Calculated properties

We ran PW91 on PbBe2Ge2 (space group No. 129) (+4.5% strain along [100], no Poisson relaxation) (remark: doubtful: the k-mesh, or the interpolation on it, may be too coarse) and found that its D(E) averaged from about 0.2 eV below to about 0.2 eV above E_F is 0.214 states/eV per atom. We ran DFT (PBE) on ordered Sn0.25Si0.75 (space group No. 156) and found that its D(E) averaged from about 0.2 eV below to about 0.2 eV above E_F is 0.084 states/eV per atom. We ran vdW-DF-cx on TiMo2CN2 (space group No. 164) (with the lattice vectors of TiNb2CN2) and found that its D(E) averaged from about 0.2 eV below to about 0.2 eV above E_F is 0.537 states/eV per atom. We ran DFT-LDA on Ni2Y (space group Fd-3m) and found that its D(E) averaged from about 0.2 eV below to about 0.2 eV above E_F is 0.474 states/eV per atom, its VRH shear modulus G is 55.90 GPa, its Hill-averaged Young's modulus is 148.7 GPa, its elastic stiffness coefficient c11 is 202.2 GPa, its elastic stiffness coefficient c12 is 117.5 GPa and its elastic stiffness coefficient c44 is 67.34 GPa. We ran DFT (PBEsol) on AuAg2Cd (space group Fm-3m) and found that its D(E) averaged from about 0.2 eV below to about 0.2 eV above E_F is 0.277 states/eV per atom and its Fermi velocity averaged over the Fermi surface is 13.58 10⁵ m/s. We ran DFT-LDA on Nb4CN3 (space group No. 6) (under biaxial strain of -0.5% in the (100) plane) and found that its D(E) averaged from about 0.2 eV below to about 0.2 eV above E_F is 0.457 states/eV per atom. We ran DFT (PBEsol) on HfCrN2 (space group No. 123) and found that its D(E) averaged from about 0.2 eV below to about 0.2 eV above E_F is 0.333 states/eV per atom, its Fermi velocity averaged over the Fermi surface is 6.072 10⁵ m/s, its electron spin polarization in an energy window around E_F is 11.65 % and its max. atomic spin moment m_s is 2.641 μB. When NiCu2Zn (space group No. 123) (under biaxial strain of +1.6% in the (001) plane) is calculated with DFT (r2SCAN), the D(E) averaged from about 0.2 eV below to about 0.2 eV above E_F is 0.264 states/eV per atom and the Fermi velocity averaged over the Fermi surface is 7.151 10⁵ m/s. We ran DFT (PBE) on Co2RuSi (space group No. 225) and found that its D(E) averaged from about 0.2 eV below to about 0.2 eV above E_F is 1.221 states/eV per atom, its Fermi velocity averaged over the Fermi surface is 2.395 10⁵ m/s, its electron spin polarization in an energy window around E_F is -53.15 % and its max. atomic spin moment m_s is 1.382 μB. When ordered CdS0.5Se0.5 (space group No. 123) is calculated with DFT (PBE) (remark: doubtful), the D(E) averaged from about 0.2 eV below to about 0.2 eV above E_F is 0.103 states/eV per atom. We ran DFT (r2SCAN) on TiNbRu4IrAl3 (space group Amm2) (-1.5% biaxial strain in the (100) plane) (remark: doubtful) and found that its D(E) averaged from about 0.2 eV below to about 0.2 eV above E_F is 0.356 states/eV per atom. When ordered In0.5Al0.5P0.5Sb0.5 (space group No. 156) (under biaxial strain of +2% in the (10-10) plane) is calculated with DFT (PBE), the D(E) averaged from about 0.2 eV below to about 0.2 eV above E_F is 0.098 states/eV per atom, the strain energy E_s is 6.841 meV atom⁻¹ and the mean biaxial stress (tension positive) is 1.914 GPa. We ran DFT (PBEsol) on GaVC2 (space group P3m1) and found that its D(E) averaged from about 0.2 eV below to about 0.2 eV above E_F is 0.284 states/eV per atom. When TiTa2Nb2N5 (space group R3m) (at 8 GPa) is calculated with DFT (r2SCAN), the D(E) averaged from about 0.2 eV below to about 0.2 eV above E_F is 0.428 states/eV per atom. When Ge2Al2S5 (space group No. 164) is calculated with DFT-LDA (remark: doubtful), the D(E) averaged from about 0.2 eV below to about 0.2 eV above E_F is 0.054 states/eV per atom. We ran DFT (PBEsol) on Pb3Si (space group No. 156) and found that its D(E) averaged from about 0.2 eV below to about 0.2 eV above E_F is 0.375 states/eV per atom, its VRH shear modulus G is 8.08 GPa, its Hill-averaged Young's modulus is 22.43 GPa, its elastic stiffness coefficient c11 is 44.70 GPa, its elastic stiffness coefficient c12 is 25.47 GPa and its elastic stiffness coefficient c13 is 28.30 GPa. When InBAsSb (space group No. 25) is calculated with DFT-LDA, the D(E) averaged from about 0.2 eV below to about 0.2 eV above E_F is 0.452 states/eV per atom and the Fermi velocity averaged over the Fermi surface is 6.358 10⁵ m/s. When a 2D form of ZnSiS3 is calculated with rev-vdW-DF2, the D(E) averaged from about 0.2 eV below to about 0.2 eV above E_F is 0.226 states/eV per atom. We ran DFT-LDA on delta-AuSn (space group P63/mmc) and found that its D(E) averaged from about 0.2 eV below to about 0.2 eV above E_F is 0.319 states/eV per atom and its Fermi velocity averaged over the Fermi surface is 11.58 10⁵ m/s. We ran DFT (PBE) on LiBe2PbGe (space group No. 129) (remark: doubtful) and found that its D(E) averaged from about 0.2 eV below to about 0.2 eV above E_F is 0.187 states/eV per atom. When ordered Cd0.5Zn0.5SnO2 (space group No. 25) (under 9 GPa pressure) is calculated with r2SCAN+D3(BJ), the D(E) averaged from about 0.2 eV below to about 0.2 eV above E_F is 0.099 states/eV per atom. When TcN (space group No. 221) is calculated with DFT (PBE), the D(E) averaged from about 0.2 eV below to about 0.2 eV above E_F is 0.661 states/eV per atom, the VRH shear modulus G is 164.6 GPa, the Hill-averaged Young's modulus is 423.0 GPa, the energy per atom referenced to the NiAs-type structure is -141.5 meV atom⁻¹, the Hill-averaged Poisson ratio is 0.285 and the isotropic aggregate V_P is 8.018 km/s. We ran DFT (PBE) on Zr5C2N3 (space group No. 166) and found that its D(E) averaged from about 0.2 eV below to about 0.2 eV above E_F is 0.255 states/eV per atom. We ran DFT (PBE) on BaCdPb2 (space group Amm2) and found that its D(E) averaged from about 0.2 eV below to about 0.2 eV above E_F is 0.416 states/eV per atom and its Fermi velocity averaged over the Fermi surface is 5.768 10⁵ m/s.